Computed values

Formula; Space group; Functional; Remark; net spin moment [Bohr magnetons per atom]
Ga5 In3 O20 Zn8; R3m, #160; DFT-r2SCAN; -; 0.0
As1 Ta1; P63/mmc, #194; DFT-r2SCAN; -; 0.0
Co4Pt3; Cmmm; DFT-r2SCAN; -; 1.3
Mo1 S8 Ta3; Ama2, #40; r2SCAN+rVV10; the magnetic order is undecided; 0.0
Ni5As3; C2/c; DFT-r2SCAN; -; 0.0
Al5 As9 In4; I-4m2, #119; DFT-r2SCAN; -; 0.0
Cd3 F6 S1 Sn1; Pc, #7; r2SCAN+rVV10; -; 0.0
Sc2HfFe5Co; P-3m1; DFT-r2SCAN; -; 1.1
TlAt; Cmcm; HSE06+D3; -; 0.0
Be8 Ge7 P16 Pb1; P-4, #81; DFT-r2SCAN; -; 0.0
O1 Sn1 Ta1 Ti6; Pmn21, #31; DFT-r2SCAN; -; 0.0
HfAs2O5; C2/c; DFT-r2SCAN; -; 0.0